Calculated properties

Crystal, Case, Functional, Remark, Result
NO adsorbate on the unpassivated Ta-terminated θ-TaN(0001) surface, "undissociated, 1.12 molecules/nm²", r²SCAN+rVV10, "the surface is metastable, as it has a lower form; at best metastable, as a reacted form is lower in r2SCAN+rVV10", "shortest adsorbate–surface O–Ta distance 2.21 Å; shortest adsorbate–surface N–Ta distance 1.99 Å; largest N-O bond length change, adsorbed minus free molecule 0.256 Å"
adsorbed manganese cluster of 4 atoms on single-layer MoTe2, "lowest-energy structure found, unreacted with the surface", DFT-PBEsol, the same calculation in r2SCAN+rVV10 missed its lab check; rests on an intact structure that is metastable against reacting with the surface, "per-atom atomisation energy of the adsorbed cluster into gas-phase atoms, leaving the clean slab 2.07 eV"
reaction Ni(acac)2* → Ni(acac)* + acac* on Al/Ni-terminated NiAl(110) precovered with 7.3 CH3 per nm², "1.64 nm² cell, acac: acetylacetonate", harmonic transition-state theory on r²SCAN+rVV10//rev-vdW-DF2, "the same calculation in rev-vdW-DF2 missed its lab check on clean surfaces' barriers; the layer rearranges into a higher form than its reference, and a lower one may exist; getting through the layer probably has a higher barrier; DFT didn't follow the whole path; may be too fast, as any rise to the separated fragments isn't counted", "log10 of the forward rate constant in s⁻¹ at 200 °C 12.0; log10 of the forward rate constant in s⁻¹ at 300 °C 12.1; log10 of the forward rate constant in s⁻¹ at 400 °C 12.2; base-10 logarithm of the reaction probability per incident gas molecule at 300 °C, if not blocked by the layer 0.0"
SiH2Cl2* → SiH2Cl* + Cl* on Ru/Si-terminated RuSi(110) (CsCl-type) with 14.4 Si per nm² already adsorbed, cell cross-section 0.97 nm^2, harmonic transition-state theory on r²SCAN+rVV10//rev-vdW-DF2, the same calculation in rev-vdW-DF2 missed its lab check on clean surfaces' barriers; the surface itself rearranges, "log10 k_b (s⁻¹ per site, unit coverages) at 300 °C 0.1"